A vacancy of Ga next to a vacancy of O in InGaZnO4 [P2/m] (with its cations ordered, on the O site with 2 Ga + 2 Zn neighbours at a mean 1.99 Å, net spin 1 μB at charge +2 and 2 μB at charge +1, in a metastable form at charge +2) was studied in DD-r²SCAN (remark: may be a broken-symmetry spin state; one charge is never the lowest (negative U); the carrier's state changes on the way, so the curve is extrapolated; such barriers missed their lab check, and real ones can be far lower), where its Marcus capture barrier (electron capture at charge +2) equals 0.82 eV. The vacancy-O pair (V_Si–O_i) in 4H-carborundum (at the h site of Si, total magnetic moment 0 μ_B for q = 0 and 1 μ_B for q = -1) was studied in HISS (remark: the same atoms are lower as another defect; the spin is unsure; may be a broken-symmetry spin state; such barriers missed their lab check, and real ones can be far lower), where its Marcus capture barrier (hole capture at charge -1) equals 1.40 eV. Se on Si's site next to interstitial Ni in diamond cubic Si [Fd-3m] (net spin 1 μB at charge +1 and 0 μB at charge 0) was studied in HSE (remark: such barriers missed their lab check, and real ones can be far lower), where its Marcus capture barrier (electron capture at charge +1) equals 0.44 eV. Sn-site Mg (Mg_Sn) in cassiterite (tin(IV) oxide) (total magnetic moment 2 μB for q = 0 and 1 μB for q = -1) was studied in r²SCAN (remark: the spin is unsure; a lower electronic state was found; depends on the cell's size; such barriers missed their lab check, and real ones can be far lower), where its Marcus capture barrier (electron capture at charge 0) equals 1.56 eV, its classical capture barrier from the configuration-coordinate curves (hole capture at charge -1) equals 0.06 eV and its Marcus capture barrier (hole capture at charge -1) equals 0.06 eV. Within HISS, N on O's site in HfO2 [Pca21] (on the O site with 4 Hf neighbours at a mean 2.18 Å, net spin 0 μB at charge +7 and 1 μB at charge +6) (remark: it has rearranged away from the named sites; a lower electronic state was found; one charge is never the lowest (negative U); an unsure charge correction; the carrier changes its orbital on the way; one vibration describes it poorly; a lower structure may be missing; such barriers missed their lab check, and real ones can be far lower) is found to have a Marcus capture barrier (electron capture at charge +7) of 0.15 eV, a classical capture barrier from the configuration-coordinate curves (hole capture at charge +6) of 0.39 eV and a Marcus capture barrier (hole capture at charge +6) of 0.21 eV. A Be-vacancy complex (Be_C–V_C) in carbon [Fd-3m, No. 227] (total magnetic moment 0 μB for q = 0 and 1 μB for q = -1) was studied in HISS (remark: other motions may carry the capture; the carrier moves to other atoms on the way, and a lower barrier may exist; the carrier changes its orbital on the way; such barriers missed their lab check, and real ones can be far lower), where its Marcus capture barrier (hole capture at charge -1) equals 2.26 eV. Within DD-r²SCAN, Zn on Al's site next to a vacancy of Al in wurtzite AlN [P63mc] (net spin 2 μB at charge -2 and 1 μB at charge -3, in a metastable form at charge -3) (remark: the pair isn't bound at some charges; such barriers missed their lab check, and real ones can be far lower) is found to have a Marcus capture barrier (electron capture at charge -2) of 1.61 eV and a Marcus capture barrier (hole capture at charge -3) of 2.22 eV. Within HSE, the Mg-vacancy pair (Mg_In–V_O) in cubic diindium trioxide (at the In site with 6 O neighbors (average distance 2.19 Å), spin moment 1 μB in the +2 charge state and 0 μB in the +1 charge state, with the +1 charge state in a metastable structure) (remark: from an extrapolated curve; such barriers missed their lab check, and real ones can be far lower) is found to have a Marcus capture barrier (electron capture at charge +2) of 0.39 eV. Zr-site Y (Y_Zr) in zircon-type ZrSiO4 (total magnetic moment 2 μB for q = +1 and 1 μB for q = 0) was studied in HISS (remark: from an extrapolated curve; such barriers missed their lab check, and real ones can be far lower), where its Marcus capture barrier (hole capture at charge 0) equals 0.12 eV. The Al-Si pair (Al_Si–Si_N) in beta-trisilicon tetranitride (N site type: 3 × Si at mean 1.73 Å, spin polarization 0 μB at q = +2 and 1 μB at q = +1) was studied in HSE (remark: it has rearranged away from the named sites; one charge is never the lowest (negative U); such barriers missed their lab check, and real ones can be far lower), where its Marcus capture barrier (electron capture at charge +2) equals 0.79 eV, its classical capture barrier from the configuration-coordinate curves (hole capture at charge +1) equals 0.01 eV and its Marcus capture barrier (hole capture at charge +1) equals 0.01 eV. Within HISS, the C-F pair (C_O–F_O) in low quartz (silicon(IV) oxide) (N↑ − N↓ equivalent to 1 μB at q = +2 and 0 μB at q = +1, higher-lying local minimum at q = +1) (remark: one charge is never the lowest (negative U); a lower electronic state was found; the pair isn't bound at some charges; one vibration describes it poorly; such barriers missed their lab check, and real ones can be far lower) is found to have a Marcus capture barrier (electron capture at charge +2) of 1.01 eV, a classical capture barrier from the configuration-coordinate curves (hole capture at charge +1) of 0.63 eV and a Marcus capture barrier (hole capture at charge +1) of 0.10 eV. Within r²SCAN, Mg on Ga's site next to a vacancy of Ga in wurtzite GaN [P63mc] (net spin 2 μB at charge +2 and 1 μB at charge +1) (remark: the same atoms are lower as another defect; one charge would lose its carrier to a band; from an extrapolated curve; such barriers missed their lab check, and real ones can be far lower) is found to have a Marcus capture barrier (electron capture at charge +2) of 2.06 eV and a Marcus capture barrier (hole capture at charge +1) of 0.15 eV. Ga-site Pd (Pd_Ga) in zincblende gallium monophosphide [F-43m, No. 216] (total magnetic moment 3 μB for q = 0 and 2 μB for q = -1) was studied in HSE (remark: the spin is unsure; such barriers missed their lab check, and real ones can be far lower), where its Marcus capture barrier (electron capture at charge 0) equals 2.06 eV and its Marcus capture barrier (hole capture at charge -1) equals 0.43 eV. Within HSE, an O self-interstitial (O_i) in monoclinic gallium sesquioxide (N↑ − N↓ equivalent to 1 μB at q = -1 and 0 μB at q = -2, higher-lying local minimum at q = -2) (remark: one charge is never the lowest (negative U); the host also self-traps holes; such barriers missed their lab check, and real ones can be far lower) is found to have a Marcus capture barrier (hole capture at charge -2) of 0.13 eV. Within DD-r²SCAN, the C-vacancy pair (C_As–V_Ga) in zincblende gallium monoarsenide (N↑ − N↓ equivalent to 1 μB at q = -1 and 2 μB at q = -2, higher-lying local minimum at q = -1) (remark: may be a broken-symmetry spin state; the pair isn't bound at some charges; from an extrapolated curve; such barriers missed their lab check, and real ones can be far lower) is found to have a Marcus capture barrier (electron capture at charge -1) of 1.12 eV, a classical capture barrier from the configuration-coordinate curves (hole capture at charge -2) of 0.16 eV and a Marcus capture barrier (hole capture at charge -2) of 0.08 eV. Within DD-r²SCAN, Ca-site La (La_Ca) in α-calcium difluoride (total magnetic moment 0 μB for q = +1 and 1 μB for q = 0) (remark: such barriers missed their lab check, and real ones can be far lower) is found to have a Marcus capture barrier (electron capture at charge +1) of 0.00 eV.